Relaxed structures from a DFT study of interstitial N at the coincidence interface of Si-terminated CoSi2(111) with two sheets of graphene

They can include metastable forms and reference structures, such as a clean host or a free molecule. Learned potentials proposed many of the starting structures, and made any amorphous part.

A periodic cell (Co32NSi64), relaxed in r2SCAN+rVV10:
97
Lattice="10.6141 0 0 0 10.6141 0 0 0 10.6141" pbc="T T T"
N 5.101 10.474 0.783
Si 1.14 3.822 1.25
Si 9.058 3.817 1.246
Si 1.143 6.516 1.246
Si 9.057 6.518 1.247
Si 1.106 1.173 1.284
Si 9.091 1.173 1.283
Si 3.787 3.854 1.281
Si 6.41 3.857 1.283
Si 3.788 6.485 1.285
Si 6.411 6.481 1.281
Si 1.107 9.163 1.283
Si 9.093 9.166 1.282
Si 3.804 1.158 1.364
Si 6.395 1.158 1.361
Si 3.803 9.18 1.362
Si 6.396 9.179 1.362
Co 5.1 2.512 2.609
Co 10.404 2.517 2.572
Co 2.445 5.168 2.573
Co 7.755 5.17 2.571
Co 5.1 7.827 2.61
Co 10.406 7.821 2.571
Co 2.45 10.476 2.61
Co 7.749 10.475 2.61
Si 1.104 1.196 3.923
Si 3.767 1.195 3.943
Si 6.429 1.194 3.944
Si 9.096 1.193 3.921
Si 1.101 3.857 3.892
Si 3.769 3.86 3.923
Si 6.433 3.857 3.921
Si 9.093 3.858 3.896
Si 1.103 6.481 3.896
Si 3.768 6.477 3.92
Si 6.432 6.481 3.924
Si 9.095 6.48 3.892
Si 1.104 9.143 3.92
Si 3.767 9.145 3.944
Si 6.431 9.144 3.942
Si 9.096 9.144 3.925
Co 2.409 2.555 5.224
Co 7.789 2.551 5.226
Co 2.409 7.786 5.224
Co 7.79 7.785 5.226
Co 5.1 5.169 5.268
Co 10.406 5.169 5.253
Co 5.099 10.476 5.338
Co 10.406 10.477 5.268
Si 3.702 1.263 6.49
Si 6.499 1.258 6.491
Si 3.703 9.077 6.49
Si 6.497 9.078 6.491
Si 1.111 1.2 6.571
Si 9.086 1.198 6.575
Si 3.763 3.849 6.573
Si 1.108 3.853 6.599
Si 6.435 3.852 6.575
Si 9.091 3.853 6.596
Si 1.11 6.485 6.596
Si 3.762 6.489 6.574
Si 6.435 6.487 6.573
Si 9.092 6.484 6.6
Si 1.111 9.141 6.574
Si 9.088 9.138 6.573
Co 5.099 2.45 7.872
Co 10.406 2.507 7.932
Co 2.454 5.168 7.932
Co 7.743 5.169 7.931
Co 10.408 7.832 7.931
Co 5.099 7.887 7.872
Co 2.511 10.477 7.869
Co 7.688 10.475 7.873
Co 5.098 10.477 8.027
Si 3.669 1.292 9.143
Si 6.53 1.295 9.142
Si 3.668 9.047 9.144
Si 6.531 9.042 9.141
Si 1.116 1.179 9.223
Si 9.082 1.179 9.223
Si 3.782 3.846 9.223
Si 6.417 3.845 9.222
Si 3.783 6.492 9.221
Si 6.417 6.493 9.223
Si 1.118 9.159 9.222
Si 9.083 9.159 9.222
Si 1.14 3.82 9.26
Si 9.058 3.823 9.263
Si 1.139 6.517 9.262
Si 9.061 6.514 9.26
Co 5.098 5.17 10.538
Co 10.407 10.476 10.539
Co 2.53 2.429 10.59
Co 7.666 2.431 10.591
Co 10.407 5.168 10.558
Co 2.532 7.906 10.589
Co 7.67 7.907 10.59

A periodic cell (C84Co36NSi72), relaxed in r2SCAN+rVV10 with the first 69 atoms held:
193
Lattice="5.6295 9.7506 0 -11.259 0 0 0 0 20.6422" pbc="T T T"
C -9.938 0.454 15.361
C -2.432 0.453 15.366
C -4.844 0.918 15.366
C -1.091 0.918 15.361
C -7.257 1.382 15.364
C -3.504 1.382 15.369
C -9.669 1.847 15.358
C -5.916 1.847 15.364
C -8.33 2.31 15.364
C -0.823 2.311 15.358
C -3.235 2.775 15.366
C 0.517 2.775 15.361
C -5.648 3.239 15.358
C -1.894 3.239 15.364
C -8.061 3.704 15.366
C -4.308 3.704 15.361
C -6.72 4.168 15.361
C 0.786 4.169 15.366
C -1.627 4.632 15.364
C 2.126 4.632 15.369
C -4.04 5.097 15.358
C -0.287 5.098 15.364
C -6.452 5.561 15.358
C -2.7 5.56 15.364
C -5.112 6.025 15.361
C 2.394 6.025 15.366
C -0.019 6.489 15.358
C 3.735 6.489 15.364
C -2.432 6.954 15.366
C 1.321 6.954 15.361
C -4.844 7.419 15.366
C -1.091 7.419 15.361
C -3.504 7.883 15.369
C 4.002 7.883 15.364
C -5.916 8.348 15.364
C 1.59 8.347 15.358
C -0.823 8.812 15.358
C 2.929 8.811 15.364
C -3.236 9.276 15.366
C 0.517 9.275 15.361
C -1.895 9.74 15.364
C 5.611 9.74 15.358
Si -9.134 0.296 18.769
Si -5.378 0.299 18.769
Si -1.629 0.3 18.769
Si -3.504 3.547 18.769
Si 0.252 3.55 18.769
Si -7.258 3.551 18.769
Si -5.378 6.8 18.769
Si -1.629 6.801 18.769
Si 2.125 6.797 18.769
Co -9.133 2.464 19.424
Co -5.382 2.466 19.424
Co -1.626 2.467 19.424
Co -7.255 5.717 19.424
Co -3.503 5.714 19.424
Co 0.248 5.716 19.424
Co -5.382 8.966 19.424
Co -1.626 8.968 19.424
Co 2.126 8.964 19.424
Si -7.257 1.382 20.189
Si -3.504 1.382 20.186
Si 0.249 1.382 20.189
Si -5.38 4.632 20.189
Si -1.627 4.632 20.189
Si 2.126 4.632 20.186
Si -3.504 7.883 20.186
Si 0.249 7.883 20.189
Si 4.002 7.883 20.189
Si -9.128 2.466 1.066
Si -5.381 2.455 1.071
Si -1.634 2.466 1.066
Si -7.264 5.712 1.067
Si -3.497 5.711 1.068
Si 0.248 5.713 1.066
Si -5.382 8.96 1.056
Si -1.623 8.966 1.065
Si 2.12 8.965 1.065
Co 0.249 1.382 1.808
Co -5.381 4.627 1.839
Co -3.499 7.884 1.837
Co 3.996 7.884 1.839
Co -7.259 1.376 1.857
Co -3.503 1.376 1.856
Co -1.622 4.627 1.862
Co 2.12 4.627 1.86
Co 0.248 7.882 1.859
Si -9.13 0.293 2.584
Si -5.381 0.297 2.609
Si -1.633 0.294 2.584
Si -7.256 3.544 2.602
Si -3.506 3.544 2.603
Si 0.249 3.546 2.604
Si -5.38 6.796 2.556
Si -1.629 6.799 2.582
Si 2.126 6.799 2.581
Si 0.243 1.381 4.019
Si -5.386 4.61 4.132
Si -3.495 7.875 4.119
Si 3.981 7.875 4.119
Si -7.254 1.371 4.156
Si -3.517 1.37 4.155
Si -1.625 4.621 4.153
Si 2.111 4.621 4.153
Si 0.242 7.871 4.152
Co -5.387 6.763 4.843
Co -9.18 0.312 4.907
Co -5.387 0.278 4.931
Co -1.592 0.309 4.908
Co 0.242 3.484 4.946
Co -7.243 3.553 4.916
Co -3.529 3.553 4.917
Co -1.632 6.789 4.894
Co 2.116 6.789 4.893
Si -9.061 2.505 5.65
Si -5.384 8.868 5.585
Si -5.386 2.448 5.688
Si -1.712 2.505 5.651
Si -7.273 5.704 5.664
Si -3.501 5.704 5.666
Si 0.242 5.697 5.67
Si -1.629 8.947 5.667
Si 2.113 8.946 5.666
Co 0.242 1.319 6.38
Si -9.02 0.306 7.13
Si -1.757 0.308 7.131
Si -5.389 6.741 7.076
Si -5.389 0.247 7.248
Si -7.293 3.562 7.241
Si -3.483 3.563 7.241
Si 0.241 3.642 7.249
Si -1.602 6.776 7.188
Si 2.085 6.776 7.186
Co -9.248 2.366 7.948
Co -1.53 2.367 7.95
Co -5.388 2.464 7.981
Co 0.242 5.737 7.97
Co -7.228 5.818 7.987
Co -3.548 5.819 7.99
Co -1.741 8.914 8.009
Co 2.225 8.914 8.009
Si -7.264 1.392 8.623
Si -3.513 1.392 8.617
Si -5.388 4.626 8.605
Si -1.675 4.614 8.639
Si 2.157 4.614 8.631
Si -3.842 8.042 8.645
Si 0.242 7.922 8.651
Si 4.314 8.038 8.665
Si 0.24 1.001 8.753
N -5.393 8.939 9.064
C -6.261 0.418 12.025
C -2.508 0.419 12.041
C -8.674 0.884 12.042
C -4.921 0.883 12.024
C -7.334 1.348 12.022
C -9.745 1.813 12.048
C -2.24 1.813 12.038
C -4.654 2.276 12.022
C -0.9 2.277 12.045
C -7.065 2.741 12.019
C -3.313 2.741 12.023
C -5.725 3.204 12.021
C 1.782 3.205 12.03
C -8.138 3.67 12.021
C -0.631 3.668 12.028
C -3.045 4.134 12.02
C 0.709 4.133 12.025
C -5.457 4.598 12.024
C -1.704 4.598 12.019
C -7.869 5.063 12.022
C -4.116 5.062 12.026
C -6.53 5.527 12.028
C 0.976 5.526 12.023
C -1.435 5.991 12.024
C 2.317 5.991 12.022
C -3.847 6.455 12.036
C -0.095 6.454 12.028
C -6.26 6.919 12.036
C -2.507 6.919 12.034
C 2.585 7.384 12.027
C 0.173 7.848 12.032
C 3.925 7.848 12.035
C -2.239 8.312 12.041
C 1.514 8.312 12.032
C -0.9 8.777 12.035
C 1.782 9.705 12.032
C 0.172 1.348 12.06
C -4.92 7.384 12.051
C -4.652 8.777 12.072
C -3.313 9.241 12.054
C 4.194 9.242 12.053
C 5.534 9.705 12.074

A periodic cell (C84Co36Si72), relaxed in r2SCAN+rVV10 with the first 69 atoms held:
192
Lattice="5.6295 9.7506 0 -11.259 0 0 0 0 20.6422" pbc="T T T"
C -9.938 0.454 15.361
C -2.432 0.453 15.366
C -4.844 0.918 15.366
C -1.091 0.918 15.361
C -7.257 1.382 15.364
C -3.504 1.382 15.369
C -9.669 1.847 15.358
C -5.916 1.847 15.364
C -8.33 2.31 15.364
C -0.823 2.311 15.358
C -3.235 2.775 15.366
C 0.517 2.775 15.361
C -5.648 3.239 15.358
C -1.894 3.239 15.364
C -8.061 3.704 15.366
C -4.308 3.704 15.361
C -6.72 4.168 15.361
C 0.786 4.169 15.366
C -1.627 4.632 15.364
C 2.126 4.632 15.369
C -4.04 5.097 15.358
C -0.287 5.098 15.364
C -6.452 5.561 15.358
C -2.7 5.56 15.364
C -5.112 6.025 15.361
C 2.394 6.025 15.366
C -0.019 6.489 15.358
C 3.735 6.489 15.364
C -2.432 6.954 15.366
C 1.321 6.954 15.361
C -4.844 7.419 15.366
C -1.091 7.419 15.361
C -3.504 7.883 15.369
C 4.002 7.883 15.364
C -5.916 8.348 15.364
C 1.59 8.347 15.358
C -0.823 8.812 15.358
C 2.929 8.811 15.364
C -3.236 9.276 15.366
C 0.517 9.275 15.361
C -1.895 9.74 15.364
C 5.611 9.74 15.358
Si -9.134 0.296 18.769
Si -5.378 0.299 18.769
Si -1.629 0.3 18.769
Si -3.504 3.547 18.769
Si 0.252 3.55 18.769
Si -7.258 3.551 18.769
Si -5.378 6.8 18.769
Si -1.629 6.801 18.769
Si 2.125 6.797 18.769
Co -9.133 2.464 19.424
Co -5.382 2.466 19.424
Co -1.626 2.467 19.424
Co -7.255 5.717 19.424
Co -3.503 5.714 19.424
Co 0.248 5.716 19.424
Co -5.382 8.966 19.424
Co -1.626 8.968 19.424
Co 2.126 8.964 19.424
Si -7.257 1.382 20.189
Si -3.504 1.382 20.186
Si 0.249 1.382 20.189
Si -5.38 4.632 20.189
Si -1.627 4.632 20.189
Si 2.126 4.632 20.186
Si -3.504 7.883 20.186
Si 0.249 7.883 20.189
Si 4.002 7.883 20.189
Si -9.135 2.465 1.066
Si -5.382 2.46 1.07
Si -1.629 2.465 1.066
Si -7.264 5.72 1.068
Si -3.498 5.72 1.069
Si 0.248 5.717 1.064
Si -5.382 8.959 1.065
Si -1.63 8.963 1.064
Si 2.126 8.961 1.064
Co 0.248 1.379 1.818
Co -5.381 4.638 1.842
Co 2.117 4.63 1.85
Co 0.248 7.884 1.848
Co -7.267 1.374 1.855
Co -3.498 1.374 1.852
Co -1.621 4.63 1.851
Co -3.504 7.886 1.852
Co 4 7.885 1.854
Si -9.133 0.292 2.607
Si -5.381 0.298 2.58
Si -1.632 0.293 2.607
Si -7.258 3.549 2.571
Si -3.505 3.549 2.57
Si 0.248 3.551 2.598
Si -5.382 6.799 2.602
Si -1.626 6.799 2.581
Si 2.121 6.8 2.58
Si 0.241 1.372 4.036
Si -1.625 4.627 4.146
Si 2.105 4.628 4.146
Si -5.389 4.658 4.138
Si -3.501 7.882 4.138
Si 0.239 7.873 4.142
Si 3.981 7.882 4.139
Si -7.273 1.364 4.152
Si -3.504 1.363 4.151
Co -9.195 0.308 4.949
Co -5.389 0.285 4.882
Co -1.583 0.307 4.949
Co 0.239 3.479 4.937
Co -7.243 3.559 4.863
Co -3.536 3.559 4.863
Co -5.39 6.803 4.921
Co -1.632 6.792 4.888
Co 2.11 6.793 4.888
Si -9.055 2.506 5.626
Si -5.389 2.458 5.643
Si -1.724 2.506 5.626
Si -5.389 8.889 5.622
Si -7.27 5.703 5.656
Si -3.51 5.703 5.657
Si 0.239 5.701 5.656
Si -1.636 8.963 5.655
Si 2.116 8.963 5.656
Co 0.24 1.32 6.428
Si -9.113 0.249 7.243
Si -1.667 0.248 7.243
Si -5.39 0.273 7.183
Si -7.275 3.546 7.181
Si -3.506 3.547 7.181
Si 0.238 3.638 7.235
Si -1.632 6.794 7.187
Si 2.108 6.796 7.187
Si -5.392 6.857 7.226
Co -9.186 2.415 7.904
Co -1.595 2.415 7.902
Co -5.391 2.459 7.928
Co -7.24 5.714 7.947
Co -3.544 5.715 7.95
Co 0.238 5.745 7.952
Co -1.657 8.969 7.965
Co 2.135 8.97 7.966
Si -7.241 1.411 8.574
Si -3.541 1.412 8.568
Si -5.393 4.591 8.559
Si -1.658 4.626 8.587
Si 2.134 4.626 8.579
Si -3.461 7.826 8.602
Si 3.935 7.822 8.606
Si 0.238 7.908 8.617
Si 0.238 1.601 8.854
C -6.134 0.384 12.006
C -2.381 0.385 12.018
C -8.547 0.85 12.022
C -4.794 0.849 12.006
C -7.206 1.314 12.007
C 0.3 1.314 12.047
C -9.618 1.778 12.04
C -2.113 1.778 12.023
C -4.527 2.242 12.006
C -0.774 2.243 12.04
C -6.938 2.707 12.007
C -3.186 2.706 12.009
C -9.351 3.171 12.028
C -5.598 3.17 12.006
C -8.011 3.635 12.013
C -0.505 3.635 12.024
C -2.918 4.1 12.006
C 0.835 4.099 12.022
C -5.33 4.564 12.004
C -1.577 4.564 12.008
C -7.743 5.029 12.009
C -3.989 5.028 12.006
C -6.403 5.493 12.007
C 1.103 5.492 12.015
C -1.308 5.958 12.009
C 2.444 5.957 12.011
C -3.721 6.421 12.008
C 0.031 6.421 12.017
C -6.134 6.885 12.008
C -2.381 6.886 12.009
C -4.794 7.349 12.009
C 2.711 7.35 12.011
C 0.3 7.814 12.015
C 4.052 7.814 12.009
C -2.113 8.279 12.014
C 1.64 8.278 12.014
C -4.526 8.742 12.02
C -0.773 8.743 12.014
C -3.185 9.207 12.019
C 4.321 9.207 12.02
C -5.598 9.671 12.033
C 1.908 9.671 12.011

A slab (C84Co36NSi72), relaxed in r2SCAN+rVV10 with the first 69 atoms held:
193
Lattice="5.6295 9.7506 0 -11.259 0 0 0 0 30.24" pbc="T T F"
C -9.938 0.454 9.83
C -2.432 0.453 9.834
C -4.844 0.918 9.834
C -1.091 0.918 9.83
C -7.257 1.382 9.833
C -3.504 1.382 9.837
C -9.669 1.847 9.827
C -5.916 1.847 9.832
C -8.33 2.31 9.832
C -0.823 2.311 9.827
C -3.235 2.775 9.834
C 0.517 2.775 9.83
C -5.648 3.239 9.827
C -1.894 3.239 9.832
C -8.061 3.704 9.834
C -4.308 3.704 9.83
C -6.72 4.168 9.83
C 0.786 4.169 9.834
C -1.627 4.632 9.833
C 2.126 4.632 9.837
C -4.04 5.097 9.827
C -0.287 5.098 9.832
C -6.452 5.561 9.827
C -2.7 5.56 9.832
C -5.112 6.025 9.83
C 2.394 6.025 9.834
C -0.019 6.489 9.827
C 3.735 6.489 9.832
C -2.432 6.954 9.834
C 1.321 6.954 9.83
C -4.844 7.419 9.834
C -1.091 7.419 9.83
C -3.504 7.883 9.837
C 4.002 7.883 9.833
C -5.916 8.348 9.832
C 1.59 8.347 9.827
C -0.823 8.812 9.827
C 2.929 8.811 9.832
C -3.236 9.276 9.834
C 0.517 9.275 9.83
C -1.895 9.74 9.832
C 5.611 9.74 9.827
Si -9.134 0.296 13.237
Si -5.378 0.299 13.237
Si -1.629 0.3 13.237
Si -3.504 3.547 13.237
Si 0.252 3.55 13.237
Si -7.258 3.551 13.237
Si -5.378 6.8 13.237
Si -1.629 6.801 13.237
Si 2.125 6.797 13.237
Co -9.133 2.464 13.892
Co -5.382 2.466 13.892
Co -1.626 2.467 13.892
Co -7.255 5.717 13.892
Co -3.503 5.714 13.892
Co 0.248 5.716 13.892
Co -5.382 8.966 13.892
Co -1.626 8.968 13.892
Co 2.126 8.964 13.892
Si -7.257 1.382 14.658
Si -3.504 1.382 14.655
Si 0.249 1.382 14.657
Si -5.38 4.632 14.657
Si -1.627 4.632 14.658
Si 2.126 4.632 14.655
Si -3.504 7.883 14.655
Si 0.249 7.883 14.657
Si 4.002 7.883 14.658
C -6.316 0.37 6.46
C -2.564 0.37 6.46
C -8.729 0.834 6.46
C -4.976 0.834 6.46
C -7.389 1.299 6.46
C 0.117 1.299 6.46
C -9.802 1.763 6.46
C -2.295 1.763 6.46
C -4.708 2.227 6.46
C -0.955 2.227 6.46
C -7.121 2.692 6.46
C -3.368 2.691 6.46
C -5.78 3.156 6.46
C 1.726 3.156 6.46
C -8.193 3.62 6.46
C -0.687 3.62 6.46
C -3.1 4.085 6.46
C 0.653 4.084 6.46
C -5.512 4.549 6.459
C -1.759 4.549 6.46
C -7.925 5.013 6.46
C -4.172 5.013 6.46
C -6.585 5.477 6.46
C 0.921 5.477 6.46
C -1.491 5.942 6.46
C 2.262 5.942 6.46
C -3.904 6.406 6.46
C -0.151 6.406 6.46
C -6.316 6.87 6.46
C -2.563 6.87 6.46
C -4.976 7.335 6.46
C 2.53 7.335 6.46
C 0.117 7.799 6.459
C 3.87 7.799 6.46
C -2.295 8.263 6.46
C 1.457 8.263 6.46
C -4.708 8.728 6.46
C -0.955 8.727 6.46
C -3.368 9.192 6.46
C 4.138 9.192 6.46
C 1.726 9.656 6.46
C 5.479 9.656 6.46
Si -9.133 2.471 16.179
Si -5.377 2.468 16.176
Si -1.636 2.468 16.183
Si -7.258 5.716 16.177
Si -3.505 5.709 16.175
Si 0.247 5.708 16.177
Si -5.387 8.96 16.179
Si -1.63 8.966 16.168
Si 2.13 8.969 16.177
Co -3.503 7.874 16.949
Co 0.25 7.879 16.92
Co -7.251 1.384 16.951
Co -3.509 1.382 16.968
Co 0.245 1.383 16.951
Co -5.38 4.631 16.971
Co -1.632 4.634 16.971
Co 2.125 4.637 16.972
Co 3.995 7.879 16.973
Si -9.136 0.298 17.668
Si -5.381 0.302 17.698
Si -1.631 0.301 17.715
Si -7.256 3.545 17.695
Si -3.505 3.546 17.725
Si 0.246 3.547 17.717
Si -5.379 6.798 17.693
Si -1.633 6.795 17.699
Si 2.124 6.797 17.718
Si 0.248 7.874 19.134
Si -7.256 1.386 19.234
Si 0.23 1.382 19.244
Si -3.515 7.863 19.232
Si -3.509 1.383 19.27
Si -5.388 4.626 19.265
Si -1.64 4.62 19.27
Si 2.121 4.634 19.265
Si 3.989 7.869 19.266
Co -5.392 0.246 20.023
Co -9.166 0.306 19.953
Co -1.612 0.302 20.031
Co -7.263 3.544 20.006
Co -3.522 3.548 20.048
Co 0.245 3.519 20.032
Co -5.389 6.79 20.005
Co -1.595 6.818 20.024
Co 2.07 6.82 20.061
Si -1.714 9.005 20.718
Si -9.136 2.465 20.783
Si -5.394 2.468 20.785
Si -1.64 2.463 20.802
Si 0.246 5.616 20.768
Si -7.272 5.714 20.783
Si -3.521 5.711 20.784
Si -5.392 8.952 20.782
Si 2.2 9.003 20.765
Co 0.196 7.902 21.499
Si -9.169 0.307 22.193
Si -5.317 0.385 22.249
Si -1.68 6.684 22.25
Si -7.258 3.578 22.299
Si -5.416 6.766 22.297
Si -1.626 0.251 22.356
Si -3.549 3.563 22.366
Si 0.28 3.553 22.357
Si 2.209 6.739 22.363
Co -9.054 2.367 23.107
Co -5.481 2.386 23.13
Co -1.625 2.452 23.093
Co -7.236 5.692 23.084
Co -3.496 5.824 23.13
Co 0.219 5.844 23.066
Co -5.266 8.926 23.107
Co 1.99 8.911 23.064
Si -3.495 1.366 23.736
Si 0.248 1.37 23.72
Si -1.619 4.614 23.737
Si -7.277 0.994 23.781
Si -5.343 4.598 23.779
Si 2.092 4.594 23.756
Si 4.008 7.914 23.755
Si -3.185 8.08 23.78
Si -0.074 8.058 23.891
N -1.638 8.963 24.233

A slab (C84Co36Si72), relaxed in r2SCAN+rVV10 with the first 69 atoms held:
192
Lattice="5.6295 9.7506 0 -11.259 0 0 0 0 30.24" pbc="T T F"
C -9.938 0.454 9.83
C -2.432 0.453 9.834
C -4.844 0.918 9.834
C -1.091 0.918 9.83
C -7.257 1.382 9.833
C -3.504 1.382 9.837
C -9.669 1.847 9.827
C -5.916 1.847 9.832
C -8.33 2.31 9.832
C -0.823 2.311 9.827
C -3.235 2.775 9.834
C 0.517 2.775 9.83
C -5.648 3.239 9.827
C -1.894 3.239 9.832
C -8.061 3.704 9.834
C -4.308 3.704 9.83
C -6.72 4.168 9.83
C 0.786 4.169 9.834
C -1.627 4.632 9.833
C 2.126 4.632 9.837
C -4.04 5.097 9.827
C -0.287 5.098 9.832
C -6.452 5.561 9.827
C -2.7 5.56 9.832
C -5.112 6.025 9.83
C 2.394 6.025 9.834
C -0.019 6.489 9.827
C 3.735 6.489 9.832
C -2.432 6.954 9.834
C 1.321 6.954 9.83
C -4.844 7.419 9.834
C -1.091 7.419 9.83
C -3.504 7.883 9.837
C 4.002 7.883 9.833
C -5.916 8.348 9.832
C 1.59 8.347 9.827
C -0.823 8.812 9.827
C 2.929 8.811 9.832
C -3.236 9.276 9.834
C 0.517 9.275 9.83
C -1.895 9.74 9.832
C 5.611 9.74 9.827
Si -9.134 0.296 13.237
Si -5.378 0.299 13.237
Si -1.629 0.3 13.237
Si -3.504 3.547 13.237
Si 0.252 3.55 13.237
Si -7.258 3.551 13.237
Si -5.378 6.8 13.237
Si -1.629 6.801 13.237
Si 2.125 6.797 13.237
Co -9.133 2.464 13.892
Co -5.382 2.466 13.892
Co -1.626 2.467 13.892
Co -7.255 5.717 13.892
Co -3.503 5.714 13.892
Co 0.248 5.716 13.892
Co -5.382 8.966 13.892
Co -1.626 8.968 13.892
Co 2.126 8.964 13.892
Si -7.257 1.382 14.658
Si -3.504 1.382 14.655
Si 0.249 1.382 14.657
Si -5.38 4.632 14.657
Si -1.627 4.632 14.658
Si 2.126 4.632 14.655
Si -3.504 7.883 14.655
Si 0.249 7.883 14.657
Si 4.002 7.883 14.658
C -3.861 0.036 6.458
C -0.108 0.036 6.458
C -6.274 0.5 6.458
C -2.521 0.5 6.458
C -8.686 0.965 6.458
C -4.933 0.965 6.458
C -7.346 1.429 6.458
C 0.16 1.429 6.458
C -9.759 1.893 6.458
C -2.253 1.893 6.458
C -4.665 2.358 6.458
C -0.912 2.357 6.458
C -7.078 2.822 6.458
C -3.325 2.822 6.458
C -5.738 3.286 6.458
C 1.769 3.286 6.458
C -8.15 3.75 6.458
C -0.644 3.75 6.458
C -3.057 4.215 6.458
C 0.696 4.215 6.458
C -5.469 4.679 6.458
C -1.716 4.679 6.458
C -7.882 5.143 6.458
C -4.129 5.143 6.458
C -6.542 5.608 6.458
C 0.964 5.608 6.458
C -1.448 6.072 6.458
C 2.305 6.072 6.458
C -3.861 6.536 6.458
C -0.108 6.536 6.458
C -6.274 7.001 6.458
C -2.521 7.001 6.458
C -4.933 7.465 6.458
C 2.573 7.465 6.458
C 0.16 7.929 6.458
C 3.913 7.929 6.458
C -2.253 8.394 6.458
C 1.5 8.393 6.458
C -4.665 8.858 6.458
C -0.912 8.858 6.458
C -3.325 9.322 6.458
C 4.181 9.322 6.458
Si -9.126 2.467 16.179
Si -5.385 2.465 16.175
Si -1.631 2.466 16.182
Si -7.256 5.715 16.174
Si -3.505 5.718 16.175
Si 0.248 5.714 16.177
Si -5.379 8.956 16.18
Si -1.632 8.968 16.176
Si 2.125 8.965 16.177
Co 0.247 7.882 16.929
Co -7.253 1.38 16.965
Co -3.515 1.378 16.965
Co 0.256 1.377 16.954
Co -5.379 4.632 16.959
Co -1.631 4.641 16.966
Co 2.129 4.639 16.96
Co -3.5 7.879 16.963
Co 3.996 7.877 16.962
Si -9.132 0.297 17.716
Si -5.384 0.301 17.719
Si -1.628 0.298 17.683
Si -7.253 3.55 17.693
Si -3.504 3.548 17.692
Si 0.251 3.548 17.682
Si -5.381 6.796 17.691
Si -1.633 6.797 17.719
Si 2.127 6.796 17.711
Si 0.272 1.358 19.25
Si -3.508 7.86 19.25
Si 0.24 7.877 19.151
Si -7.251 1.38 19.25
Si -3.524 1.374 19.263
Si -5.388 4.625 19.252
Si -1.64 4.636 19.263
Si 2.127 4.633 19.256
Si 3.992 7.864 19.258
Co -9.129 0.284 20.036
Co -1.609 0.301 19.976
Co -7.259 3.544 20
Co -3.517 3.544 19.995
Co 0.247 3.514 19.975
Co -5.388 6.786 19.999
Co -5.398 0.235 20.061
Co -1.591 6.827 20.062
Co 2.063 6.823 20.052
Si 0.242 5.609 20.743
Si -1.692 8.991 20.737
Si 2.203 9.007 20.742
Si -9.142 2.463 20.769
Si -5.382 2.455 20.77
Si -1.634 2.458 20.753
Si -7.269 5.71 20.765
Si -3.505 5.705 20.769
Si -5.393 8.957 20.768
Co 0.189 7.905 21.562
Si -9.08 0.255 22.342
Si -1.634 0.279 22.293
Si -7.256 3.544 22.297
Si 0.252 3.545 22.292
Si -3.528 3.551 22.297
Si 2.204 6.742 22.343
Si -5.386 6.783 22.296
Si -5.402 0.341 22.351
Si -1.685 6.779 22.353
Co -1.632 2.455 23.038
Co 0.23 5.764 23.022
Co 2.062 8.941 23.022
Co -9.149 2.428 23.061
Co -5.386 2.431 23.083
Co -7.23 5.687 23.06
Co -3.489 5.719 23.081
Co -5.368 8.978 23.06
Si -3.462 1.379 23.683
Si 0.212 1.39 23.671
Si -7.282 1.463 23.729
Si -5.359 4.606 23.735
Si -1.615 4.58 23.683
Si 2.114 4.604 23.694
Si -3.593 7.848 23.725
Si 4.008 7.887 23.695
Si 0.492 7.729 24.02
